Task: estimate the r2SCAN result for cubic Zr<sub>11</sub>Os<sub>4</sub> (space group Fm-3m, #225).
Answer: lattice vibrational free energy at 50 K 25 meV/atom, lattice vibrational free energy at 100 K 20 meV/atom, lattice vibrational free energy at 200 K -2 meV/atom, lattice vibrational free energy at 298 K -36 meV/atom, lattice vibrational free energy at 600 K -184 meV/atom and lattice vibrational free energy at 1000 K -439 meV/atom

Q: What does r²SCAN+rVV10 give for MgCdSeS (space group P3m1)?
A: The lattice vibrational free energy at 50 K is 33 meV/atom, the lattice vibrational free energy at 100 K is 28 meV/atom, the lattice vibrational free energy at 200 K is 8 meV/atom, the lattice vibrational free energy at 298 K is -23 meV/atom, the lattice vibrational free energy at 600 K is -159 meV/atom and the lattice vibrational free energy at 1000 K is -399 meV/atom.

Task: estimate the r²SCAN+rVV10 result for orthorhombic ordered Sr<sub>0.75</sub>Ca<sub>0.25</sub>Te (space group Cmmm, #65).
Answer: lattice vibrational free energy at 50 K 18 meV/atom, lattice vibrational free energy at 100 K 11 meV/atom, lattice vibrational free energy at 200 K -17 meV/atom, lattice vibrational free energy at 298 K -57 meV/atom, lattice vibrational free energy at 600 K -225 meV/atom and lattice vibrational free energy at 1000 K -508 meV/atom

Q: What does r2SCAN give for ErMoO4Cl (space group C2/m)?
A: The lattice vibrational free energy at 50 K is 62 meV/atom, the lattice vibrational free energy at 100 K is 59 meV/atom, the lattice vibrational free energy at 200 K is 46 meV/atom, the lattice vibrational free energy at 298 K is 24 meV/atom, the lattice vibrational free energy at 600 K is -80 meV/atom and the lattice vibrational free energy at 1000 K is -272 meV/atom.

Task: estimate the r2SCAN result for B19 VPt.
Answer: lattice vibrational free energy at 50 K 32 meV/atom, lattice vibrational free energy at 100 K 29 meV/atom, lattice vibrational free energy at 200 K 12 meV/atom, lattice vibrational free energy at 298 K -16 meV/atom, lattice vibrational free energy at 600 K -144 meV/atom and lattice vibrational free energy at 1000 K -373 meV/atom

Task: estimate the r²SCAN+rVV10 result for LiNO2·H2O (space group P21/c).
Answer: lattice vibrational free energy at 50 K 153 meV/atom, lattice vibrational free energy at 100 K 151 meV/atom, lattice vibrational free energy at 200 K 143 meV/atom, lattice vibrational free energy at 298 K 129 meV/atom, lattice vibrational free energy at 600 K 60 meV/atom and lattice vibrational free energy at 1000 K -76 meV/atom

Q: What does r²SCAN+rVV10 give for rhombohedral CdIn<sub>4</sub>P<sub>4</sub>Se (space group R3m, #160)?
A: The lattice vibrational free energy at 50 K is 34 meV/atom, the lattice vibrational free energy at 100 K is 29 meV/atom, the lattice vibrational free energy at 200 K is 9 meV/atom, the lattice vibrational free energy at 298 K is -22 meV/atom, the lattice vibrational free energy at 600 K is -158 meV/atom and the lattice vibrational free energy at 1000 K is -397 meV/atom.

Q: What does r2SCAN give for orthorhombic YMoN<sub>3</sub> (space group Cmcm, #63)?
A: The lattice vibrational free energy at 50 K is 73 meV/atom, the lattice vibrational free energy at 100 K is 71 meV/atom, the lattice vibrational free energy at 200 K is 63 meV/atom, the lattice vibrational free energy at 298 K is 47 meV/atom, the lattice vibrational free energy at 600 K is -35 meV/atom and the lattice vibrational free energy at 1000 K is -198 meV/atom.

Task: estimate the r2SCAN result for cubic EuPtSi (space group P2<sub>1</sub>3, #198).
Answer: lattice vibrational free energy at 50 K 30 meV/atom, lattice vibrational free energy at 100 K 24 meV/atom, lattice vibrational free energy at 200 K 0.0 meV/atom, lattice vibrational free energy at 298 K -35 meV/atom, lattice vibrational free energy at 600 K -183 meV/atom and lattice vibrational free energy at 1000 K -439 meV/atom

Q: What does r2SCAN give for cubic Y<sub>3</sub>InO (space group Pm-3m, #221)?
A: The lattice vibrational free energy at 50 K is 32 meV/atom, the lattice vibrational free energy at 100 K is 28 meV/atom, the lattice vibrational free energy at 200 K is 8 meV/atom, the lattice vibrational free energy at 298 K is -22 meV/atom, the lattice vibrational free energy at 600 K is -158 meV/atom and the lattice vibrational free energy at 1000 K is -397 meV/atom.

Q: What does r2SCAN give for Ba1 O6 Si2 Sn1 (space group Cmcm)?
A: The lattice vibrational free energy at 50 K is 79 meV/atom, the lattice vibrational free energy at 100 K is 77 meV/atom, the lattice vibrational free energy at 200 K is 67 meV/atom, the lattice vibrational free energy at 298 K is 50 meV/atom, the lattice vibrational free energy at 600 K is -36 meV/atom and the lattice vibrational free energy at 1000 K is -203 meV/atom.

Q: What does r2SCAN give for tetragonal Gd<sub>2</sub>Be<sub>2</sub>GeO<sub>7</sub> (space group P-42<sub>1</sub>m, #113)?
A: The lattice vibrational free energy at 50 K is 81 meV/atom, the lattice vibrational free energy at 100 K is 80 meV/atom, the lattice vibrational free energy at 200 K is 72 meV/atom, the lattice vibrational free energy at 298 K is 58 meV/atom, the lattice vibrational free energy at 600 K is -17 meV/atom and the lattice vibrational free energy at 1000 K is -171 meV/atom.

Task: estimate the r²SCAN+rVV10 result for monoclinic BaSeF (space group C2/m, #12).
Answer: lattice vibrational free energy at 50 K 27 meV/atom, lattice vibrational free energy at 100 K 21 meV/atom, lattice vibrational free energy at 200 K -1 meV/atom, lattice vibrational free energy at 298 K -35 meV/atom, lattice vibrational free energy at 600 K -183 meV/atom and lattice vibrational free energy at 1000 K -438 meV/atom

Q: What does r²SCAN+rVV10 give for orthorhombic Rb<sub>2</sub>MnCrS<sub>4</sub> (space group Fddd, #70)?
A: The lattice vibrational free energy at 50 K is 33 meV/atom, the lattice vibrational free energy at 100 K is 28 meV/atom, the lattice vibrational free energy at 200 K is 6 meV/atom, the lattice vibrational free energy at 298 K is -27 meV/atom, the lattice vibrational free energy at 600 K is -168 meV/atom and the lattice vibrational free energy at 1000 K is -413 meV/atom.

Task: estimate the r²SCAN+rVV10 result for orthorhombic K<sub>3</sub>SbS<sub>4</sub>.
Answer: lattice vibrational free energy at 50 K 30 meV/atom, lattice vibrational free energy at 100 K 25 meV/atom, lattice vibrational free energy at 200 K 3 meV/atom, lattice vibrational free energy at 298 K -30 meV/atom, lattice vibrational free energy at 600 K -173 meV/atom and lattice vibrational free energy at 1000 K -422 meV/atom

Task: estimate the r2SCAN result for cubic Sc<sub>6</sub>Ru<sub>7</sub>Al<sub>16</sub> (space group Fm-3m, #225).
Answer: lattice vibrational free energy at 50 K 44 meV/atom, lattice vibrational free energy at 100 K 42 meV/atom, lattice vibrational free energy at 200 K 29 meV/atom, lattice vibrational free energy at 298 K 8 meV/atom, lattice vibrational free energy at 600 K -100 meV/atom and lattice vibrational free energy at 1000 K -302 meV/atom